Relaxed structures from a DFT study of the reaction SiCl2F2* → SiCl2F* + F* on Ru/Si-terminated CsCl-type RuSi(110) precovered with 12.3 F per nm²

They can include metastable forms and reference structures, such as a clean host or a free molecule. Learned potentials proposed many of the starting structures, and made any amorphous part.

A slab (F12Ru32Si32), relaxed in rev-vdW-DF2 with the first 32 atoms held:
76
Lattice="10.1525 0 0 -3.3842 9.5719 0 0 0 25" pbc="T T F"
Ru 0.846 1.196 6
Si 3.384 1.196 6
Ru 5.922 1.196 6
Si 8.46 1.196 6
Si 0 3.59 6
Ru 2.538 3.59 6
Si 5.076 3.59 6
Ru 7.614 3.59 6
Ru -0.846 5.982 6
Si 1.692 5.982 6
Ru 4.23 5.982 6
Si 6.768 5.982 6
Si -1.692 8.375 6
Ru 0.846 8.375 6
Si 3.384 8.375 6
Ru 5.922 8.375 6
Si 0 0 8.072
Ru 2.538 0 8.072
Si 5.076 0 8.072
Ru 7.614 0 8.072
Ru -0.846 2.393 8.072
Si 1.692 2.393 8.072
Ru 4.23 2.393 8.072
Si 6.768 2.393 8.072
Si -1.692 4.786 8.072
Ru 0.846 4.786 8.072
Si 3.384 4.786 8.072
Ru 5.922 4.786 8.072
Ru -2.538 7.179 8.072
Si 0 7.179 8.072
Ru 2.538 7.179 8.072
Si 5.076 7.179 8.072
Ru 0.827 1.151 10.04
Ru 5.922 1.177 9.996
Ru 7.596 3.576 9.966
Ru -0.846 6.015 9.982
Ru 4.231 5.957 10.039
Ru 0.83 8.343 10.049
Si 3.457 1.161 10.114
Si 8.47 1.165 10.139
Ru 2.467 3.527 10.119
Ru 5.861 8.3 10.126
Si -0.107 3.577 10.186
Si 5.001 3.557 10.23
Si 1.698 5.891 10.17
Si 6.834 5.95 10.169
Si 3.288 8.339 10.269
Si -1.782 8.379 10.273
Ru 0.558 4.856 12.041
Ru 2.502 0.063 12.107
Ru 7.414 0.099 12.076
Ru 4.295 2.238 12.051
Ru 9.15 2.337 12.058
Ru 5.987 4.663 12.101
Ru -2.343 6.967 12.145
Ru 2.466 7.033 12.142
Si 0.077 7.26 12.123
Si 1.622 2.389 12.218
Si 5.247 7.015 12.222
Si 6.686 2.316 12.824
Si 8.311 4.559 12.84
Si 2.33 8.948 13.546
F 4.257 0.204 13.726
F 1.498 3.133 13.708
F 5.078 7.625 13.748
F 3.196 5.513 13.845
F 9.738 0.564 13.89
Si 4.622 4.65 14.028
Si -2.306 9.449 13.971
F 4.003 3.158 14.333
F -2.607 7.89 14.39
F 6.687 2.242 14.459
F -1.612 4.567 14.45
F 2.634 8.696 15.092
F 1.687 0.476 15.315
F 5.131 5.135 15.452
